| crystal | symmetry | system | functional | distance between copper and its closest atom in the bulk, charge -2 [Å] | q_Löwdin(Cu), bulk, defect charge -2 [e] |
|---|---|---|---|---|---|
| AlSb | F-43m | Cu on Al's site at the Sb core of the 30° Shockley partial, Burgers vector 1/6⟨112⟩, line along ⟨110⟩, glide plane (111), core structure: glide set, with its core atoms paired along the line, one defect per 17.5 Å of line | DFT-r2SCAN | 2.54 | 0.65 |